| Crystal | Symmetry | Case | Theory | Remark | Result |
|---|---|---|---|---|---|
| BaSr3Ni4Si4 | I4mm, tetragonal | under 4 GPa | N12 | - | volume per atom 19.0 Å³/atom |
| BaSr2GaO | P4/mmm, tetragonal | - | SevenNet-0 (machine-learned potential) | - | elastic stiffness constant C44 20.68 GPa; isotropic Poisson ratio (VRH) 0.278; longitudinal wave velocity of the polycrystalline aggregate 3.951 km/s; transverse wave speed cT in a polycrystalline solid 2.191 km/s; ΘD (elastic) 235.9 K |
| Ba2Ag2AsBi | P-6m2, hexagonal | - | DFT-r2SCAN | without LO-TO splitting | highest-frequency Γ mode without LO–TO splitting 148 cm-1 |
| Zr4P2Se3S | Pm | -1.5% uniaxial strain along [100] | r2SCAN+D3(BJ) | without LO-TO splitting | highest-frequency Γ mode without LO–TO splitting 386 cm-1 |